DFT results

| formula | symmetry | case | functional | remark | work function Φ [eV] | measured |
|---|---|---|---|---|---|---|
| fluorite-type PtAl2 | Fm-3m | (110) surface, 6.3 Å film | PBEsol | - | 4.63 | - |
| delta′-Ti2N | - | (001) facet, 6.6 Å thick film | PBE | - | 3.42 | - |
| CoPd | Pmmn | (100) surface, 7.9 Å film | LDA | - | 4.62 | - |
| LaB6 | Pm-3m | (110) surface, 8.8 Å film | AM05 | - | 4.83 | work function = 2.5 eV (single crystal, (110) face) |
| LiAg2Cd intermetallic | P4/mmm, no. 123 | (110) facet, 9.1 Å thick film | PBEsol | - | 3.82 | - |
| WVO4 | Cmmm | (100) surface, 9.9 Å film | r²SCAN | not the ground state; doubtful | 4.62 | - |
| KHg2 intermetallic | Imma, no. 74 | (110) facet, 6.7 Å thick film | PBE | - | 2.82 | - |
| Ni3Al4 intermetallic | C2/m, no. 12 | (001) facet, 9.1 Å thick film | PBE | - | 4.44 | - |
| oP10-FeB4 | - | (010) facet, 5.3 Å thick film | PBE | doubtful | 5.88 | - |
| Au | Fm-3m, no. 225 | (001) facet, 14.6 Å thick film | PBE+D3(BJ) | - | 5.13 | work function = 5.47 eV (fcc, single crystal, (001) face) |
| TiS (titanium sulfide) | - | (11-20) surface slab, thickness ≈ 11 Å | PW91 | - | 3.60 | - |
| Li | - | (110) surface slab, thickness ≈ 7 Å | LDA | - | 2.74 | - |